We ran B3PW91 on trirutile zinc tantalate (+1.5% biaxial strain in the (100) plane) and found that its calculated smallest direct gap is 4.655 eV and its median energy of the optical transitions is 8.930 eV. Measurements on unstrained ZnTa2O6 (Pbcn) find a band gap of 4.36 eV.
We ran HSE06 on Sr2MoO5 [C2] (on the lattice of Ca2MoO5) and found that its calculated smallest direct gap is 4.598 eV.
When CdPb2S5Sn2 [R3m, No. 160] is calculated with WC, the calculated smallest direct gap is 0.250 eV.
We ran HSE06 on AlHf2NbO8 [I-4m2, No. 119] (-0.8% biaxial strain in the (001) plane) and found that its calculated smallest direct gap is 4.116 eV, its median energy of the optical transitions is 10.34 eV, its energy relative to the unstrained cell is 2.071 meV/atom and its mean in-plane stress, positive in tension is -3.204 GPa.